Calculated properties

With LAK + Landauer transport, we obtain for F at the Σ5 (310)[001] symmetric tilt grain boundary in bcc Mo (interstitial, 6.37 solute atoms per nm²) (remark: the same calculation in r2SCAN missed its lab check on pure metals' clean boundaries; the solute changed the boundary's structure) a ΔRA relative to the clean boundary of 0.901 fΩ m², an areal resistance of 1.60 fΩ m², a 1 − T̄ (T̄ = mean electron transmission probability) of 65.5 % and an area-normalised Landauer conductance, G/A of 0.4086 ×10¹⁵ S/m². Calculations on interstitial-site S at the 70° asymmetric boundary joining (10 6̄ 4̄ 1) and (8 6̄ 2̄ 9̄) grain surfaces in Ru (hcp) (76 sites prescreened with a machine-learned potential, this one at rank 3 from the most stable, 0.99 solute atoms per square nanometre) with LAK + Landauer transport (remark: the same calculation in r2SCAN missed its lab check on pure metals' clean boundaries) yield a ΔRA relative to the clean boundary of 0.028 fΩ m², an areal resistance of 0.793 fΩ m², a R̄ (incident from (10 6̄ 4̄ 1) grain) of 52.8 %, a R̄ (incident from (8 6̄ 2̄ 9̄) grain) of 58.4 % and an area-normalised Landauer conductance, G/A of 0.7013 ×10¹⁵ S/m². Calculations on Mn at the Σ11 (332)[11̄0] symmetric tilt grain boundary in fcc Cu (solute in place of Cu, solute density per area 3.34 nm⁻²) with r2SCAN + Landauer transport (remark: this method missed its lab check on pure metals' clean boundaries; the functionals differ widely on the added resistance; what a magnetic solute adds depends strongly on the functional; may not be converged) yield a ΔRA relative to the clean boundary of 0.054 fΩ m², an areal resistance of 0.237 fΩ m², a 1 − T̄ (T̄ = mean electron transmission probability) of 21.0 % and an area-normalised Landauer conductance, G/A of 0.8867 ×10¹⁵ S/m².